Calculated properties

hybrid DFT (HSE06) run on ordered Sc₀.₅In₀.₅N(110) (space group P4/mmm), 9.1 Å film finished: ionisation energy = 4.3 eV